Calculated properties

| compound | symmetry | system | functional | volume [Å3/atom] |
|---|---|---|---|---|
| LaCo2C2 | I4/mmm, no. 139 | - | DFT (PBEsol) | 12 |
| Cu3In | P-3m1, no. 164 | under an applied pressure of 6 GPa | WC | 14 |